Simulation summary

Crystal	System	Theory	Remark	Result
polar Pca2₁ phase of HfO2 with 6.25 cat.% Sc and compensating vacancies on 1.56% of O sites	fully relaxed, single Hf30Sc2O63 SQS	r2SCAN meta-GGA	-	⟨ε^S⟩, static relative permittivity 21.4; low-frequency dielectric constant along [100], the long axis, at constant strain 19.0; ε_22^S (static) 22.9; static k value along the polar c axis at fixed strain 22.4
m-HfO2 (space group P21/c) with substitutional Y at 3.12% and Gd at 3.12% of cation sites plus charge-compensating vacancies at 1.56% of O sites	fully relaxed, single Hf30YGdO63 SQS	DFT (PBEsol)	-	⟨ε^S⟩, static relative permittivity 18.2; smallest principal static relative permittivity, strain-clamped 15.1; intermediate principal clamped static permittivity ε^S 18.9; largest principal static dielectric constant at fixed strain 20.5
rutile TiO2 with 1 Ti replaced by Hf in a supercell of 8 formula units	stress-free, space group C2/m, the ideal rutile cell's axes a ≤ b, single domain at 0 K and fixed strain	DFT (PBEsol)	the same calculation in r2SCAN+rVV10 missed its lab check; undoped rutile TiO2 comes out much too soft	isotropic average of the static dielectric tensor 243; static relative permittivity along the a axis 206; static dielectric tensor component ε_bb 206; static k value in the c direction 318
perovskite BaTiO3 supercell of 8 formula units with 1 Ti replaced by Al and another 1 by Ta	most stable configuration found, fully relaxed cell, monoclinic Cm, pseudocubic a ≤ b ≤ c, monodomain, constant strain, T = 0 K	DFT (PBEsol)	the same calculation in r2SCAN+rVV10 missed its lab check; the cell is polar, so this may be a frozen ferroelectric's response	isotropic average of the static dielectric tensor 64.8; static relative permittivity along the a axis 73.5; static dielectric tensor component ε_bb 73.5; static k value in the c direction 47.4
Sn-substituted anatase TiO2 (2 Sn on Ti sites per 8 formula units)	single quasi-random structure, sp. gr. C2/m, a ≤ b (ideal anatase axes), single domain at 0 K, cell fixed at its stress-free shape and volume	r2SCAN+rVV10 with PBEsol's Born charges and ε∞	this method missed its lab check	isotropic average of the static dielectric tensor 38.9; static relative permittivity along the a axis 53.9; static dielectric tensor component ε_bb 42.5; static k value in the c direction 20.2
tetragonal P42/nmc ZrO2 with Ge substituting 6.25% of the cations	coherent with the (111) plane of the polar phase at -1% biaxial strain, in its own most stable orientation, one SQS supercell (Zr30Ge2O64)	DFT (PBEsol)	the same calculation in r2SCAN+rVV10 missed its lab check; functionals disagree widely	⟨ε^S⟩, static relative permittivity 49.7; static ε_zz at fixed strain, z along the film normal and the fourfold axis at about 55° to z 62.6; smallest principal static relative permittivity, strain-clamped 20.1; intermediate principal clamped static permittivity ε^S 45.2; largest principal static dielectric constant at fixed strain 83.9
polar Pca2₁ phase of ZrO2 with 6.25 cat.% Be and compensating vacancies on 3.12% of O sites	fully relaxed, single Zr30Be2O62 SQS	HSE06 hybrid DFT	-	⟨ε^S⟩, static relative permittivity 22.9; low-frequency dielectric constant along [100], the long axis, at constant strain 20.0; ε_22^S (static) 24.2; static k value along the polar c axis at fixed strain 24.6
t-phase ZrO2 (P42/nmc) with 3.12% Be (cation-site basis) and 1.56% compensating O vacancies (O-site basis)	coherent with the (111) plane of the polar phase at +2% biaxial strain, in its own most stable orientation, one SQS supercell (Zr31BeO63)	DFT-LDA	the same calculation in r2SCAN+rVV10 missed its lab check; the tetragonal cell is distorted, and is tetragonal only on average	⟨ε^S⟩, static relative permittivity 32.3; static ε_zz at fixed strain, z along the film normal and the fourfold axis at about 55° to z 25.3; smallest principal static relative permittivity, strain-clamped 20.9; intermediate principal clamped static permittivity ε^S 30.3; largest principal static dielectric constant at fixed strain 45.8
perovskite BaTiO3 supercell of 8 formula units with 1 O replaced by N and another 1 by F	most stable configuration found, fully relaxed cell, monoclinic Cm, pseudocubic a ≤ b ≤ c, monodomain, constant strain, T = 0 K	DFT-LDA	the same calculation in r2SCAN+rVV10 missed its lab check; a very soft mode makes the permittivity uncertain along one axis; functionals disagree over twofold along one direction; the cell is polar, so this may be a frozen ferroelectric's response	isotropic average of the static dielectric tensor 570; static relative permittivity along the a axis 840; static dielectric tensor component ε_bb 840; static k value in the c direction 33.9
tetragonal (P42/nmc) Hf0.5Zr0.5O2 with Cr on 12.5% of the cation sites and compensating vacancies on 3.12% of the O sites	stress-free, one quasi-random Hf14Zr14Cr4O62 cell	DFT (PBEsol)	the same calculation in r2SCAN+rVV10 missed its lab check; the tetragonal cell is distorted, and is tetragonal only on average	⟨ε^S⟩, static relative permittivity 31.3; smallest principal static relative permittivity, strain-clamped 23.9; intermediate principal clamped static permittivity ε^S 32.7; largest principal static dielectric constant at fixed strain 37.2
monoclinic (P21/c) Hf0.5Zr0.5O2 with Ce on 12.5% of the cation sites	clamped to the polar phase's (111) plane at +2% biaxial strain, in its own lowest orientation, one quasi-random Hf14Zr14Ce4O64 cell	DFT (PBEsol)	not checked against measurements	⟨ε^S⟩, static relative permittivity 23.0; out-of-plane static permittivity at fixed strain, long axis about 55° and twofold axis about 55° from the film normal, with the normal inside the obtuse monoclinic angle 23.7; mean high-frequency relative permittivity 5.63; smallest principal static relative permittivity, strain-clamped 20.0; intermediate principal clamped static permittivity ε^S 23.8; largest principal static dielectric constant at fixed strain 25.2
polar Pca2₁ phase of HfO2 with 6.25 cat.% Sm and compensating vacancies on 1.56% of O sites	fully relaxed, single Hf30Sm2O63 SQS	r2SCAN+rVV10	-	⟨ε^S⟩, static relative permittivity 21.4; low-frequency dielectric constant along [100], the long axis, at constant strain 19.0; ε_22^S (static) 22.7; static k value along the polar c axis at fixed strain 22.6
perovskite SrGeO3	stress-free, space group I4/mcm, pseudocubic axes a ≤ b ≤ c, single domain at 0 K and fixed strain	DFT-LDA	its symmetry isn't settled; the gap is narrow, which makes responses unsure	isotropic average of the static dielectric tensor 20.0; static relative permittivity along the a axis 19.8; static dielectric tensor component ε_bb 19.8; static k value in the c direction 20.5
Gd-doped m-HfO2 (P21/c), 6.25 cat% Gd, with 1.56% compensating O vacancies	coherent with the (001) plane of the polar phase at -1% biaxial strain, in its own most stable orientation, one SQS supercell (Hf30Gd2O63)	r2SCAN meta-GGA	not checked against measurements	⟨ε^S⟩, static relative permittivity 17.0; out-of-plane static dielectric constant (constant strain, long axis parallel to the film normal, twofold axis perpendicular to it) 14.9; mean high-frequency relative permittivity 4.51; smallest principal static relative permittivity, strain-clamped 14.5; intermediate principal clamped static permittivity ε^S 18.1; largest principal static dielectric constant at fixed strain 18.5
t-phase ZrO2 (P42/nmc) with 6.25% Gd (cation-site basis) and 1.56% compensating O vacancies (O-site basis)	coherent with the (001) plane of the polar phase at -3% biaxial strain, in its own most stable orientation, one SQS supercell (Zr30Gd2O63)	r2SCAN meta-GGA	the same calculation in r2SCAN+rVV10 missed its lab check	⟨ε^S⟩, static relative permittivity 37.9; static relative permittivity perpendicular to the film (constant strain, fourfold axis normal to the film) 20.1; smallest principal static relative permittivity, strain-clamped 20.1; intermediate principal clamped static permittivity ε^S 44.9; largest principal static dielectric constant at fixed strain 48.7
Sb-doped m-ZrO2 (P21/c), 18.8 cat% Sb, with 4.69% compensating O vacancies	fully relaxed, single Zr26Sb6O61 SQS	r2SCAN+rVV10	-	⟨ε^S⟩, static relative permittivity 23.0; smallest principal static relative permittivity, strain-clamped 19.6; intermediate principal clamped static permittivity ε^S 23.5; largest principal static dielectric constant at fixed strain 26.0
polar orthorhombic (Pca21) HfO2 with 50% Zr on the cation sites, the dopants filling adjacent cation planes in turn, normal to the a axis	Hf16Zr16O64 supercell, zero stress	DFT (PBEsol)	-	⟨ε^S⟩, static relative permittivity 24.2; low-frequency dielectric constant along [100], the long axis, at constant strain 21.2; ε_22^S (static) 26.8; static k value along the polar c axis at fixed strain 24.7
monoclinic (P21/c) ZrO2 with Ga on 6.25% of the cation sites and compensating vacancies on 1.56% of the O sites	clamped to the polar phase's (001) plane at -1% biaxial strain, in its own lowest orientation, one quasi-random Zr30Ga2O63 cell	DFT (PBEsol)	not checked against measurements	⟨ε^S⟩, static relative permittivity 20.2; out-of-plane static dielectric constant (constant strain, long axis parallel to the film normal, twofold axis perpendicular to it) 17.3; mean high-frequency relative permittivity 5.26; smallest principal static relative permittivity, strain-clamped 16.9; intermediate principal clamped static permittivity ε^S 21.5; largest principal static dielectric constant at fixed strain 22.2
perovskite SrTiO3/LaScO3 (111) superlattice	3 and 1 cation planes in turn, stress-free, space group P1, pseudocubic axes a ≤ b ≤ c, single domain at 0 K and fixed strain	r2SCAN+rVV10 with PBEsol's Born charges and ε∞	this method missed its lab check; a very soft mode makes the permittivity uncertain normal to the layers; the cell is polar, so this may be a frozen ferroelectric's response; its symmetry isn't settled; omits the quantum motion that keeps real SrTiO3 non-polar	isotropic average of the static dielectric tensor 82.3; out-of-plane ε_s 92.5; static relative permittivity along the a axis 79.7; static dielectric tensor component ε_bb 91.8; static k value in the c direction 75.4
t-phase HfO2 (P42/nmc) with 6.25% Sc (cation-site basis) and 1.56% compensating O vacancies (O-site basis)	coherent with the (111) plane of the polar phase at -2% biaxial strain, in its own most stable orientation, one SQS supercell (Hf30Sc2O63)	r2SCAN+rVV10	this method missed its lab check; the tetragonal cell is distorted, and is tetragonal only on average	⟨ε^S⟩, static relative permittivity 34.0; static ε_zz at fixed strain, z along the film normal and the fourfold axis at about 55° to z 35.5; smallest principal static relative permittivity, strain-clamped 18.1; intermediate principal clamped static permittivity ε^S 38.9; largest principal static dielectric constant at fixed strain 45.1
polar orthorhombic (Pca21) Hf0.5Zr0.5O2 with Gd on 3.12% of the cation sites, Sc on 3.12% of the cation sites and compensating vacancies on 1.56% of the O sites	stress-free, one quasi-random Hf15Zr15GdScO63 cell	HSE06 hybrid DFT	-	⟨ε^S⟩, static relative permittivity 23.2; low-frequency dielectric constant along [100], the long axis, at constant strain 20.0; ε_22^S (static) 24.3; static k value along the polar c axis at fixed strain 25.4
rutile TiO2 with 6 Ti replaced by Ge in a supercell of 8 formula units	one quasi-random cell, stress-free, space group Imm2, the ideal rutile cell's axes a ≤ b, single domain at 0 K and fixed strain	DFT (PBEsol)	the same calculation in r2SCAN+rVV10 missed its lab check; a very soft mode makes the permittivity uncertain along one axis; functionals disagree over twofold along one direction; undoped rutile TiO2 comes out much too soft	isotropic average of the static dielectric tensor 108; static relative permittivity along the a axis 153; static dielectric tensor component ε_bb 153; static k value in the c direction 18.7
tetragonal P42/nmc phase of ZrO2 with La (6.25% of cation sites) and Gd (6.25% of cation sites), charge-balanced by vacancies on 3.12% of the O sublattice	fully relaxed, single Zr28La2Gd2O62 SQS	r2SCAN+rVV10	this method missed its lab check	⟨ε^S⟩, static relative permittivity 35.3; smallest principal static relative permittivity, strain-clamped 24.2; intermediate principal clamped static permittivity ε^S 35.7; largest principal static dielectric constant at fixed strain 46.1
tetragonal (P42/nmc) Hf0.5Zr0.5O2 with Al on 12.5% of the cation sites and compensating vacancies on 3.12% of the O sites	stress-free, one quasi-random Hf14Zr14Al4O62 cell	r2SCAN meta-GGA	the same calculation in r2SCAN+rVV10 missed its lab check; the tetragonal cell is distorted, and is tetragonal only on average	⟨ε^S⟩, static relative permittivity 25.7; smallest principal static relative permittivity, strain-clamped 21.0; intermediate principal clamped static permittivity ε^S 26.5; largest principal static dielectric constant at fixed strain 29.6
La–Ce co-doped polar o-phase HfO2 (Pca2_1) with La on 6.25% and Ce on 3.12% of cation sites, compensated by vacancies on 1.56% of O sites	fully relaxed, single Hf29La2CeO63 SQS	r2SCAN+rVV10	-	⟨ε^S⟩, static relative permittivity 22.7; low-frequency dielectric constant along [100], the long axis, at constant strain 20.2; ε_22^S (static) 24.0; static k value along the polar c axis at fixed strain 24.1
perovskite SrTiO3 with 3 Ba for Sr in 4 formula units	lowest arrangement found, (001) film clamped to the lattice of SrMoO3, space group Pm, pseudocubic axes a ≤ b, single domain at 0 K and fixed strain	DFT-LDA	the same calculation in r2SCAN+rVV10 missed its lab check; functionals disagree over twofold along one direction; for one orientation of the dopants; the cell is polar, so this may be a frozen ferroelectric's response; omits the quantum motion that keeps real SrTiO3 non-polar	isotropic average of the static dielectric tensor 146; static k value in the film thickness direction 105; static relative permittivity along the a axis 167; static dielectric tensor component ε_bb 167; static k value in the c direction 105
tetragonal (P42/nmc) ZrO2 with Si on 6.25% of the cation sites	clamped to the polar phase's (001) plane at -3% biaxial strain, in its own lowest orientation, one quasi-random Zr30Si2O64 cell	DFT (PBEsol)	the same calculation in r2SCAN+rVV10 missed its lab check; the tetragonal cell is distorted, and is tetragonal only on average	⟨ε^S⟩, static relative permittivity 30.0; static relative permittivity perpendicular to the film (constant strain, fourfold axis normal to the film) 21.1; smallest principal static relative permittivity, strain-clamped 20.4; intermediate principal clamped static permittivity ε^S 31.2; largest principal static dielectric constant at fixed strain 38.3
Al-substituted rutile TiO2 (16-f.u. supercell, 2 Al_Ti, 1 oxygen vacancy)	monodomain (110) epilayer, +2% biaxial strain, most stable arrangement identified, sp. gr. Cm, ideal rutile crystal axes a ≤ b, constant-strain conditions at 0 K	r2SCAN+rVV10 with PBEsol's Born charges and ε∞	this method missed its lab check; the rutile cell can't hold a distortion that may lower it; for one orientation of the dopants; the cell is polar, so this may be a frozen ferroelectric's response; undoped rutile TiO2 comes out much too soft	isotropic average of the static dielectric tensor 185; static k value in the film thickness direction 51.8; static relative permittivity along the a axis 177; static dielectric tensor component ε_bb 177; static k value in the c direction 200
tetragonal (P42/nmc) ZrO2 with Mn on 9.38% of the cation sites and compensating vacancies on 4.69% of the O sites	stress-free, one quasi-random Zr29Mn3O61 cell	r2SCAN+rVV10	this method missed its lab check; an electronic state is unsure	⟨ε^S⟩, static relative permittivity 40.7; smallest principal static relative permittivity, strain-clamped 22.9; intermediate principal clamped static permittivity ε^S 45.9; largest principal static dielectric constant at fixed strain 53.3
monoclinic ZrO2 of space group P21/c doped with Y at a 12.5% cation-site fraction and F at a 6.25% anion-site fraction	fully relaxed, single Zr28Y4O60F4 SQS	r2SCAN+rVV10	-	⟨ε^S⟩, static relative permittivity 18.6; smallest principal static relative permittivity, strain-clamped 15.9; intermediate principal clamped static permittivity ε^S 19.6; largest principal static dielectric constant at fixed strain 20.3
In+Nb co-substituted ZrO2 with the tetragonal P42/nmc structure (cation-site fractions: 12.5% In, 12.5% Nb)	fully relaxed, single Zr24In4Nb4O64 SQS	DFT (PBEsol)	the same calculation in r2SCAN+rVV10 missed its lab check; functionals disagree widely	⟨ε^S⟩, static relative permittivity 70.0; smallest principal static relative permittivity, strain-clamped 19.6; intermediate principal clamped static permittivity ε^S 69.3; largest principal static dielectric constant at fixed strain 121.1
perovskite SrTiO3/SrHfO3 (110) superlattice	1 and 1 cation planes in turn, stress-free, space group P21, pseudocubic axes a ≤ b, single domain at 0 K and fixed strain	DFT (PBEsol)	the same calculation in r2SCAN+rVV10 missed its lab check; the cell is polar, so this may be a frozen ferroelectric's response; omits the quantum motion that keeps real SrTiO3 non-polar	isotropic average of the static dielectric tensor 41.5; out-of-plane ε_s 55.9; static relative permittivity along the a axis 50.3; static dielectric tensor component ε_bb 47.8; static k value in the c direction 26.3